Task: estimate the harmonic transition-state theory on RPBE//rev-vdW-DF2 result for scission of surface-bound CH3C into surface-bound CH3 and a carbon adatom on the Al termination of Al3Ti(110).
Answer: log10 of the rate constant of the forward reaction in s⁻¹ at 200 °C -5.8, log10 of the rate constant of the forward reaction in s⁻¹ at 300 °C -2.5 and log10 of the rate constant of the forward reaction in s⁻¹ at 400 °C -0.1

Q: What does rev-vdW-DF2//r2SCAN+rVV10 give for the etch step H2O2(g) → H2O (near the surface, with no covalent bond to it) + O (on the site's own Si and its neighbour Ge), with the surface's Si-Ge (the named bond) parted (the first reaction of H2O2 near the Si-Ge dimer bond of (*Ge)(*GeH)(*Si)SiH) on Si0.5Ge0.5(100)-(2×1), with one H on each dimer atom (at a site where one Si atom starts bonded to H at 1.49, Si at 2.36, Ge at 2.40, Ge at 2.45 Å, 1.22 nm² cell) (remark: r2SCAN+rVV10 missed its lab check on barriers; another bond may react more easily; one random arrangement of the alloy)?
A: The intrinsic activation energy (relative to the adsorbed reactant) is 0.54 eV, the energy of the TS referenced to the separated reactants is 0.31 eV, the reverse barrier is 4.82 eV and the effective activation energy E_a,eff (largest uphill climb from any state to a later one) is 0.54 eV.

Q: What does RPBE ΔSCF on r2SCAN+rVV10 geometries give for a surface Ni atom (bonded to 6 Al and 4 Ni, and to Zn of the adsorbate; 0.2 Å below the adsorbate-free surface's top heavy atom; one of 2 alike) beside reacted ZnMe2 (split into CH3Zn (on Al and Ni) and CH3 (on Al and Ni)) on clean NiAl(110) (coverage 1.08 per nm²) (remark: its lab check passed, but had no case like this; other products may be lower)?
A: The Ni 2p3/2 BE (vs. E_F, one-point calibration to experiment) is 852.75 eV and the binding energy offset of the nickel 2p3/2 photoemission peak from the substrate's own peak is -0.12 eV.

Task: estimate the transition-state theory on rev-vdW-DF2//r2SCAN+rVV10 result for tricarbonyl(2,3-dimethylbutadiene)ruthenium adsorbed on a full inhibitor layer of 3-hexyne (bound by hexyne → C6H9* + ½ H2; 2.8 per nm²) on bare TiN(100) (1.78 nm² cell, gas at 10 Pa) (remark: not checked against measurements; its electronic state is in doubt; with estimated vibrations).
Answer: lg θ_eq for molecular adsorption at 250 °C, with no reactions considered -11.3

Q: What does HSE06 ΔSCF on r2SCAN+rVV10 geometries give for an O atom (bonded to Si and Cl of the surface) of reacted atomic O (turned into ClO (with Cl from the slab, on Si)) on α-cristobalite SiO2(101) slab with a surface Cl density of 4.9 atoms/nm² (coverage 0.61 per nm²) (remark: its lab check passed, but had no case like this; other products may be lower; less sure, as electrons probably drifted into a level that the hole pulls down)?
A: The O 1s core-electron binding energy (CEBE) from the adsorbate-free substrate's vacuum level on a scale anchored to one measured line is 539.35 eV and the binding energy offset of the oxygen 1s photoemission peak from the substrate's own peak is 0.93 eV.

Task: estimate the RPBE-D3//r2SCAN+rVV10 result for NMe3 adsorbed on amorphous Si3N4 with 4.3 NH2 and 4.3 NH per nm² (coverage 0.86 per nm², intact) (remark: not checked against measurements; one small patch, and a learned potential made the glass; the surface is metastable, as it has a lower form).
Answer: binding energy to the surface (negative if bound) -0.56 eV

Task: estimate the transition-state theory on ωB97M-V//PBE0-D3(BJ) with Lindemann falloff result for the gas-phase reaction Sc(MeCp)3 → Sc(cyclo[C(CH2)CHCHCHCH])(MeCp) + MeCpH (MeCpH: 1-methylcyclopentadiene) (remark: this method missed its lab check on main-group rates; the saddle lies below the separated products; a bond opens before this saddle, over an unknown barrier).
Answer: upper bound on the rate constant as log10(k/s⁻¹), 300 °C, 100 Pa N2 -5.3

Q: What does r2SCAN+rVV10//rev-vdW-DF2 give for CH3N(CH3)CH2CHN(CH3)CH3* + O* -> CH3N(CH3)CHCHN(CH3)CH3* + OH* on Co (0001) (remark: not checked against measurements)?
A: The ΔE of reaction with adsorbates at infinite separation is -0.11 eV.

Q: What does rev-vdW-DF2//r2SCAN+rVV10 give for the reaction [C2H6N]* + HfCl4 → Cl* + [C2H6N]HfCl3 at a full inhibitor layer of tris(dimethylamino)(methyl)silane (bound by SiMe(NMe2)3 → SiC5H15N2* + C2H6N*; 1.3 per nm²) on bare W(110) surface (1.48 nm² cell) (remark: not checked against measurements)?
A: The E(adsorbed products) − E(separated reactants) is -0.92 eV and the overall energy change of reaction from isolated reactants to isolated products is -0.33 eV.

Q: What does CCSD(T)//ωB97X-D3(BJ) give for the gas-phase dissociative electron attachment e⁻ + AlMe(OSiMe3) → AlMe + OSiMe3⁻ (remark: not checked against measurements)?
A: The thermochemical onset at 0 K is 1.22 eV.

Task: estimate the r2SCAN+rVV10 result for individual Bi atom on a free-standing 1H-MoS2 membrane with a hole of one Mo atom and the six S atoms bonded to it (where it lands).
Answer: Bader charge of Bi -0.34 e, atomic moment of bismuth by Hirshfeld analysis 0.03 μ_B, total magnetic moment 1 μ_B and shortest Bi-Mo distance 2.99 angstrom

Task: estimate the HSE06 on r2SCAN+rVV10 geometries result for a 5-layer stack of MoS2 in AbA BcB CbC BcB CaC stacking (sites lettered from the bottom, anions in capitals) (remark: not checked against measurements).
Answer: CBM energy at the K point referenced to the top-surface vacuum level -4.316 eV, layer 1 character of the conduction-band minimum (bottom layer = 1) 100 %, layer 2 character of the conduction-band minimum (bottom layer = 1) 0.00 %, layer 3 character of the conduction-band minimum (bottom layer = 1) 0.00 %, layer 4 character of the conduction-band minimum (bottom layer = 1) 0.00 % and layer 5 character of the conduction-band minimum (bottom layer = 1) 0.00 %

Task: estimate the DFT (r2SCAN) result for Cu on Hf's site in monoclinic HfO2 (P21/c) (in its lowest form at each charge) (remark: the supercell may bias an open shell's anisotropy; not checked against measurements).
Answer: min eig(P_ij), elastic dipole tensor, q = -2, E_F − E_VBM = 0 (positive for expansion) -0.8 eV, P_2 (principal elastic dipole components ordered P_1 ≤ P_2 ≤ P_3, positive = expansive), q = -2, E_F = E_VBM 3.2 eV and maximum principal elastic dipole, charge -2, E_F − E_VBM = 0 (positive for expansion) 8.2 eV

Q: What does DFT (r2SCAN) give for the recoil ejection of SiF3 from the surface of Si(100)-(2×1), with one H on each dimer atom, then modified (added HF: 2.5 per nm²) (kick along the outward normal to the group SiF3 as a whole, which has 1 Si-Si bond to the surface and whose Si lies 0.93 Å below the highest atom, 1.18 nm² cell at 0 K)?
A: The length of its Si-Si bond to the surface (before the kick) is 2.35 Å, the mean Si-F bond length within the group (before the kick) is 1.60 Å and the net Bader (AIM) charge on the group in the pre-recoil state is -0.41 e.

Q: What does r2SCAN + Boltzmann transport with a constant mean free path give for orthorhombic nickel monophosphide (NiP) (Pbca) (r2SCAN structure, axes a < c < b) (remark: not checked against measurements)?
A: The transverse Lorentz-force magnetoresistance Δρ/ρ (mean over three axes, B × MFP = 100 T nm) is 1.5 %, the transverse Lorentz-force magnetoresistance Δρ/ρ (mean over three axes, B × MFP = 1000 T nm) is 65 %, the orbital Δρ_∥/ρ_0 averaged over three axes at Bℓ = 100 T·nm is 0.46 % and the orbital Δρ_∥/ρ_0 averaged over three axes at Bℓ = 1000 T·nm is 9.7 %.

Task: estimate the HSE06 + transition-state theory with r2SCAN prefactors result for an O vacancy in amorphous Ga2O3 (180-atom sample no. 8) (remark: a learned potential made the glass; not checked against measurements).
Answer: log10 D (cm²/s) at 100 °C, E_F at the CBM, with trapping in charge state 0 -38.0, log10 D (cm²/s) at 200 °C, E_F at the CBM, with trapping in charge state 0 -30.1, log10 D (cm²/s) at 300 °C, E_F at the CBM, with trapping in charge state 0 -24.9 and log10 D (cm²/s) at 400 °C, E_F at the CBM, with trapping in charge state 0 -21.4

Task: estimate the RPBE result for Cl substituting for Al at the Σ3 (111)[1-10] symmetric tilt grain boundary in CsCl-type RuAl (one solute atom per 0.62 nm²) (remark: not checked against measurements; the fracture surfaces are metastable).
Answer: change in Griffith work of interfacial separation per solute atom (Rice-Wang, negative if embrittling), solute at the energetically preferred site on either fracture surface -3.67 eV

Task: estimate the r2SCAN with HSE06 band edges result for an interstitial potassium atom (K_i) in A-lanthanum sesquioxide (with the pure elements as reservoirs) (remark: a lower state may be missing; not checked against measurements).
Answer: formation energy (E_F = E_g/2) 2.11 eV and thermodynamically stable charge state at E_F = E_VBM + E_g/2 1 e

Q: What does ωB97M-V//r2SCAN+rVV10 give for MoF6 adsorbed on hydroxylated bixbyite Y2O3(111), with 3.1 bridging OH per nm² (coverage 0.52 per nm², intact) (remark: not checked against measurements; a bond of the surface opens)?
A: The binding energy to the surface (negative if bound) is -4.12 eV.

Task: estimate the DFT (r2SCAN) result for an O atom (bonded to 1 Ga and 2 Zn; 3.27 Å from the defect) at an O vacancy holding one H (charge +1; as H on metal; the missing O was bonded to 2 Ga and 2 Zn; nearest metals Ga at 1.7 Å, Zn at 2.5 Å, Zn at 2.7 Å, Zn at 3.4 Å and Ga at 3.6 Å) in a-Ga-Zn-O (cation ratio Ga:Zn = 1:2) (remark: not checked against measurements; a learned potential made the glass; includes a lasting rearrangement of the glass; without the cell's charged background, about 0.2 eV higher per unit of positive charge; with the core hole its sign may differ).
Answer: initial-state O 1s core-level shift (CLS) from the mean O binding energy in the defect-free film -0.44 eV and O 1s binding energy shift without final-state effects, relative to the same atom in the absence of the defect 0.05 eV

Task: estimate the r2SCAN ΔSCF on r2SCAN+rVV10 geometries result for a Br atom (bonded to Si; one of 3 alike) of intact adsorbed SiBr4 on bare Pnma-NiSi(010) (shortest cell edge along b) (coverage 0.89 per nm²) (remark: not checked against measurements; the thin slab distorts; the surface is metastable, as it has a lower form; at best metastable, as a reacted form is lower; a charge-transfer final state, so the main line may lie higher).
Answer: Br 3d5/2 BE shift (after adding the work function of the surface without adsorbates, reference: Br attached to Si in SiBr4 vapor) -1.20 eV and core-hole screening part of the Br 3d5/2 CLS relative to Br bonded to Si in an isolated SiBr4 molecule, with the pre-adsorption surface work function added to the binding energy -1.93 eV

Q: What does r2SCAN with HSE06 band edges give for a rhenium atom occupying a silicon lattice site (Re_Si) in 4H-carborundum (on the 2b site with 4 C neighbours at a mean 1.89 Å, with the pure elements as reservoirs) (remark: not checked against measurements)?
A: The formation energy (E_F = E_g/2) is 4.43 eV and the thermodynamically stable charge state at E_F = E_VBM + E_g/2 is 1 e.

Q: What does DFT (r2SCAN) give for cubic niobium(III) nitride (NbN) (Fm-3m) (in tension along [111], other stresses relaxed) (remark: in r2SCAN the structure is unstable, or nearly so, even before it's strained)?
A: The d(Nb–N) of the most stretched bond at tensile strain ε = 42.5% is 2.450 angstrom, the d(Nb–N) of the most stretched bond at tensile strain ε = 45% is 2.473 angstrom, the d(Nb–N) of the most stretched bond at tensile strain ε = 47.5% is 2.495 angstrom, the d(Nb–N) of the most stretched bond at tensile strain ε = 50% is 2.517 angstrom, the d(Nb–N) of the most stretched bond at tensile strain ε = 52.5% is 2.540 angstrom and the d(Nb–N) of the most stretched bond at tensile strain ε = 55% is 2.563 angstrom.

Task: estimate the rev-vdW-DF2 result for H atom transfer from adsorbed CH3N to the Si-terminated (112) surface of tetragonal WSi2, leaving CH2N* (remark: this method missed its lab check; the surface itself rearranges).
Answer: activation barrier relative to the adsorbed reactant 1.42 eV